Calculated properties

## 8-formula-unit anatase TiO₂ supercell with 3 Zr substituted for Ti, 1 SQS cell, stress = 0
LDA results
remark: the same calculation in r2SCAN+rVV10 missed its lab check; these methods wrongly put other TiO2 phases below rutile
E_rel (rutile reference): -45.2 meV per formula unit

## Hf-substituted brookite TiO₂ (6 Hf replacing Ti per 8 formula units), 1 SQS cell, stress = 0
r²SCAN+rVV10 results
remark: this method missed its lab check; these methods wrongly put other TiO2 phases below rutile; the brookite cell's phonons weren't tested
E_rel (rutile reference): 8.5 meV per formula unit

## Zr-substituted brookite TiO₂ (5 Zr replacing Ti per 8 formula units), 1 SQS cell, stress = 0
LDA results
remark: the same calculation in r2SCAN+rVV10 missed its lab check; these methods wrongly put other TiO2 phases below rutile; the brookite cell's phonons weren't tested
E_rel (rutile reference): -37.4 meV per formula unit

## α-PbO2-type TiO2 with 4 In for Ti and 4 Ta for Ti in 8 formula units, lowest arrangement found, stress-free
r²SCAN+rVV10 results
remark: this method missed its lab check; these methods wrongly put other TiO2 phases below rutile; the α-PbO2-type cell's phonons weren't tested
E_rel (rutile reference): -138.4 meV per formula unit

## brookite TiO2 with 2 Al for Ti and 1 O vacancy in 8 formula units, lowest arrangement found, stress-free
LDA results
remark: the same calculation in r2SCAN+rVV10 missed its lab check; a lower form of the rutile cell exists; a lower form of the brookite cell exists; these methods wrongly put other TiO2 phases below rutile; the brookite cell's phonons weren't tested
E_rel (rutile reference): -28.2 meV per formula unit

## anatase TiO2 with 2 Nd for Ti and 1 O vacancy in 16 formula units, lowest arrangement found, stress-free
LDA results
remark: the same calculation in r2SCAN+rVV10 missed its lab check; the rutile cell is partly reconstructed; the rutile cell can't hold a distortion that may lower it; these methods wrongly put other TiO2 phases below rutile
E_rel (rutile reference): -28.9 meV per formula unit

## Sn-substituted α-PbO₂-type TiO₂ (3 Sn_Ti per 8 f.u.), 1 SQS cell, stress = 0
r²SCAN+rVV10 results
remark: this method missed its lab check; these methods wrongly put other TiO2 phases below rutile; the α-PbO2-type cell's phonons weren't tested
E_rel (rutile reference): -26.0 meV per formula unit

## anatase TiO2 with 2 Al for Ti and 1 O vacancy in 16 formula units, lowest arrangement found, stress-free
LDA results
remark: the same calculation in r2SCAN+rVV10 missed its lab check; these methods wrongly put other TiO2 phases below rutile
E_rel (rutile reference): 7.1 meV per formula unit

## brookite TiO2 with 2 Sn for Ti in 8 formula units, one quasi-random cell, stress-free
HSE06 on r²SCAN+rVV10 geometries results
remark: the same calculation in r2SCAN+rVV10 missed its lab check; these methods wrongly put other TiO2 phases below rutile; the brookite cell's phonons weren't tested
E_rel (rutile reference): -0.5 meV per formula unit

## aluminum-doped TiO₂ anatase with interstitial lithium (1 Al in place of Ti and 1 Li_int in 16 formula units), lowest-energy config. found, stress σ = 0
PBEsol results
remark: the same calculation in r2SCAN+rVV10 missed its lab check; the rutile cell can't hold a distortion that may lower it; these methods wrongly put other TiO2 phases below rutile
E_rel (rutile reference): -65.1 meV per formula unit

## (Mg, Sb) co-doped TiO₂ in the α-PbO₂ structure (1 Mg and 2 Sb on Ti sites per 8 f.u.), lowest-energy config. found, stress σ = 0
LDA results
remark: the same calculation in r2SCAN+rVV10 missed its lab check; these methods wrongly put other TiO2 phases below rutile; the α-PbO2-type cell's phonons weren't tested
E_rel (rutile reference): -15.0 meV per formula unit

## (Sc, Ta) co-doped TiO₂ in the α-PbO₂ structure (1 Sc and 1 Ta on Ti sites per 16 f.u.), lowest-energy config. found, stress σ = 0
r²SCAN+rVV10 results
remark: this method missed its lab check; these methods wrongly put other TiO2 phases below rutile; the α-PbO2-type cell's phonons weren't tested
E_rel (rutile reference): -29.5 meV per formula unit

## anatase TiO2 with 2 Ba for Ti and 2 O vacancies in 8 formula units, lowest arrangement found, stress-free
PBEsol results
remark: the same calculation in r2SCAN+rVV10 missed its lab check; the rutile cell is probably only metastable; the rutile cell is partly reconstructed; the anatase cell is probably only metastable; these methods wrongly put other TiO2 phases below rutile
E_rel (rutile reference): -153.2 meV per formula unit

## brookite TiO2 with 1 Al for Ti and 1 V for Ti in 16 formula units, lowest-energy config. found, stress σ = 0
PBEsol results
remark: the same calculation in r2SCAN+rVV10 missed its lab check; these methods wrongly put other TiO2 phases below rutile; the brookite cell's phonons weren't tested
E_rel (rutile reference): -35.2 meV per formula unit

## 8-formula-unit anatase TiO₂ supercell with 1 Zr substituted for Ti, under stress-free conditions
PBEsol results
remark: the same calculation in r2SCAN+rVV10 missed its lab check; these methods wrongly put other TiO2 phases below rutile
E_rel (rutile reference): -65.7 meV per formula unit

## 8-formula-unit anatase TiO₂ supercell with 3 Te substituted for Ti, 1 SQS cell, stress = 0
PBEsol results
remark: the same calculation in r2SCAN+rVV10 missed its lab check; the anatase cell is partly reconstructed; these methods wrongly put other TiO2 phases below rutile
E_rel (rutile reference): -33.5 meV per formula unit

## (Ca, Ta) co-doped TiO₂ in the α-PbO₂ structure (1 Ca and 2 Ta on Ti sites per 16 f.u.), lowest-energy config. found, stress σ = 0
PBEsol results
remark: the same calculation in r2SCAN+rVV10 missed its lab check; the rutile cell can't hold a distortion that may lower it; these methods wrongly put other TiO2 phases below rutile; the α-PbO2-type cell's phonons weren't tested
E_rel (rutile reference): -35.3 meV per formula unit

## TiO₂ (anatase, 16 f.u.) with Sr on 1 of the Ti sites and F on 2 of the O sites, lowest-energy config. found, stress σ = 0
r²SCAN+rVV10 results
remark: this method missed its lab check; the rutile cell can't hold a distortion that may lower it; these methods wrongly put other TiO2 phases below rutile
E_rel (rutile reference): -60.6 meV per formula unit

## α-PbO2-type TiO2 with 2 Er for Ti and 1 O vacancy in 12 formula units, lowest arrangement found, stress-free
LDA results
remark: the same calculation in r2SCAN+rVV10 missed its lab check; the rutile cell can't hold a distortion that may lower it; the α-PbO2-type cell is partly reconstructed; these methods wrongly put other TiO2 phases below rutile; the α-PbO2-type cell's phonons weren't tested
E_rel (rutile reference): -83.8 meV per formula unit

## α-PbO2-type TiO2 with 2 La for Ti and 1 W for Ti in 8 formula units, lowest arrangement found, stress-free
HSE06 on r²SCAN+rVV10 geometries results
remark: the same calculation in r2SCAN+rVV10 missed its lab check; the rutile cell is partly reconstructed; the α-PbO2-type cell is partly reconstructed; these methods wrongly put other TiO2 phases below rutile; the α-PbO2-type cell's phonons weren't tested
E_rel (rutile reference): -163.4 meV per formula unit

## brookite TiO2 with 1 Ce for Ti in 8 formula units, stress-free
LDA results
remark: the same calculation in r2SCAN+rVV10 missed its lab check; these methods wrongly put other TiO2 phases below rutile; the brookite cell's phonons weren't tested
E_rel (rutile reference): -60.1 meV per formula unit

## TiO₂ (anatase, 8 f.u.) with Sc on 2 of the Ti sites and F on 2 of the O sites, lowest-energy config. found, stress σ = 0
LDA results
remark: the same calculation in r2SCAN+rVV10 missed its lab check; these methods wrongly put other TiO2 phases below rutile
E_rel (rutile reference): 18.4 meV per formula unit

## Ta-substituted anatase TiO₂ with 4 of the Ti atoms replaced and 1 removed in every 16 formula units, lowest-energy config. found, stress σ = 0
HSE06 on r²SCAN+rVV10 geometries results
remark: the same calculation in r2SCAN+rVV10 missed its lab check; the rutile cell can't hold a distortion that may lower it; these methods wrongly put other TiO2 phases below rutile
E_rel (rutile reference): -59.1 meV per formula unit

## (Be, Sb) co-doped TiO₂ in the α-PbO₂ structure (1 Be and 2 Sb on Ti sites per 8 f.u.), lowest-energy config. found, stress σ = 0
LDA results
remark: the same calculation in r2SCAN+rVV10 missed its lab check; the rutile cell is partly reconstructed; the α-PbO2-type cell is partly reconstructed; these methods wrongly put other TiO2 phases below rutile; the α-PbO2-type cell's phonons weren't tested
E_rel (rutile reference): -5.3 meV per formula unit

## (Zn, Ta) co-doped TiO₂ in the α-PbO₂ structure (1 Zn and 2 Ta on Ti sites per 8 f.u.), lowest-energy config. found, stress σ = 0
LDA results
remark: the same calculation in r2SCAN+rVV10 missed its lab check; these methods wrongly put other TiO2 phases below rutile; the α-PbO2-type cell's phonons weren't tested
E_rel (rutile reference): -30.0 meV per formula unit

## lutetium-doped TiO₂ anatase with interstitial hydrogen (1 Lu in place of Ti and 1 H_int in 8 formula units), lowest-energy config. found, stress σ = 0
r²SCAN+rVV10 results
remark: this method missed its lab check; these methods wrongly put other TiO2 phases below rutile
E_rel (rutile reference): 18.8 meV per formula unit

## α-PbO₂-type polymorph of TiO₂ with 1 In-for-Ti and 1 Cl-for-O substitutions in 8 f.u., lowest-energy config. found, stress σ = 0
LDA results
remark: the same calculation in r2SCAN+rVV10 missed its lab check; these methods wrongly put other TiO2 phases below rutile; the α-PbO2-type cell's phonons weren't tested
E_rel (rutile reference): 15.1 meV per formula unit

## brookite TiO2 with 4 Zr for Ti in 8 formula units, one quasi-random cell, stress-free
HSE06 on r²SCAN+rVV10 geometries results
remark: the same calculation in r2SCAN+rVV10 missed its lab check; the brookite cell is partly reconstructed; these methods wrongly put other TiO2 phases below rutile; the brookite cell's phonons weren't tested
E_rel (rutile reference): -51.8 meV per formula unit

## Lu-doped brookite TiO₂ (2 Lu on Ti sites and 1 oxygen vacancy per 16 f.u.), lowest-energy config. found, stress σ = 0
LDA results
remark: the same calculation in r2SCAN+rVV10 missed its lab check; the rutile cell can't hold a distortion that may lower it; these methods wrongly put other TiO2 phases below rutile; the brookite cell's phonons weren't tested
E_rel (rutile reference): -30.0 meV per formula unit

## brookite TiO2 with 2 Zr for Ti in 8 formula units, one quasi-random cell, stress-free
LDA results
remark: the same calculation in r2SCAN+rVV10 missed its lab check; these methods wrongly put other TiO2 phases below rutile; the brookite cell's phonons weren't tested
E_rel (rutile reference): -43.3 meV per formula unit

## C-substituted α-PbO₂-type TiO₂ (1 C_Ti per 8 f.u.), under stress-free conditions
PBEsol results
remark: the same calculation in r2SCAN+rVV10 missed its lab check; these methods wrongly put other TiO2 phases below rutile; the α-PbO2-type cell's phonons weren't tested
E_rel (rutile reference): 25.8 meV per formula unit

## Zr-substituted brookite TiO₂ (6 Zr replacing Ti per 8 formula units), 1 SQS cell, stress = 0
PBEsol results
remark: the same calculation in r2SCAN+rVV10 missed its lab check; the brookite cell is probably only metastable; these methods wrongly put other TiO2 phases below rutile; the brookite cell's phonons weren't tested
E_rel (rutile reference): -34.2 meV per formula unit